{"formula": "lone Zr in HfO2, 3.2 nm on 1 nm of SiO2", "xc": "VASP (PBEsol, Makov-Payne)", "binding energy [eV]": 0.000, "log10 of the threshold drift in mV": -0.243, "log10 of the gate leakage in A/cm²": -2.77, "log10 of the telegraph noise in µV": 2.21}